First-principles data

r2SCAN+rVV10 run on C16H15FN4O in P-1 finished: Bader partial charge averaged over C sites = 0.30 e, Bader partial charge averaged over H sites = 0.14 e, Bader partial charge averaged over O sites = -1.23 e, Bader partial charge averaged over N sites = -1.27 e, Bader partial charge averaged over F sites = -0.70 e
r2SCAN meta-GGA run on MgAu7 in I4/mmm finished: Bader partial charge averaged over Mg sites = 1.66 e, Bader partial charge averaged over Au sites = -0.24 e
r2SCAN meta-GGA run on Li3Hg2Tl in P4/mmm finished: Bader partial charge averaged over Li sites = 0.87 e, Bader partial charge averaged over Hg sites = -0.92 e, Bader partial charge averaged over Tl sites = -0.76 e
r2SCAN meta-GGA run on YZn10Al2 in Fmmm finished: Bader partial charge averaged over Y sites = 1.59 e, Bader partial charge averaged over Zn sites = -0.31 e, Bader partial charge averaged over Al sites = 0.75 e
r2SCAN+rVV10 run on La6RuIr2Br3 in C2/m finished: Bader partial charge averaged over La sites = 1.39 e, Bader partial charge averaged over Ru sites = -1.84 e, Bader partial charge averaged over Ir sites = -1.99 e, Bader partial charge averaged over Br sites = -0.85 e
r2SCAN meta-GGA run on V3Rh2 in I4/mmm finished: Bader partial charge averaged over V sites = 0.52 e, Bader partial charge averaged over Rh sites = -0.78 e
r2SCAN meta-GGA run on ZrCuAuIn in F-43m finished: Bader partial charge averaged over Zr sites = 1.61 e, Bader partial charge averaged over Cu sites = -0.53 e, Bader partial charge averaged over Au sites = -1.35 e, Bader partial charge averaged over In sites = 0.27 e
r2SCAN meta-GGA run on Zr2Ni3 in Cmce finished: Bader partial charge averaged over Zr sites = 1.44 e, Bader partial charge averaged over Ni sites = -0.96 e
r2SCAN meta-GGA run on TiNi4As2 in P4_2/mnm finished: Bader partial charge averaged over Ti sites = 1.47 e, Bader partial charge averaged over Ni sites = -0.05 e, Bader partial charge averaged over As sites = -0.64 e
r2SCAN meta-GGA run on Hf4SiC2 in Cmcm finished: Bader partial charge averaged over Hf sites = 1.58 e, Bader partial charge averaged over Si sites = -1.86 e, Bader partial charge averaged over C sites = -2.22 e
r2SCAN meta-GGA run on Ca3MnN4 in Pnma finished: Bader partial charge averaged over Ca sites = 1.47 e, Bader partial charge averaged over Mn sites = 1.52 e, Bader partial charge averaged over N sites = -1.48 e
r2SCAN meta-GGA run on BaPt4Ge4 in I4/m finished: Bader partial charge averaged over Ba sites = 1.42 e, Bader partial charge averaged over Pt sites = -0.90 e, Bader partial charge averaged over Ge sites = 0.55 e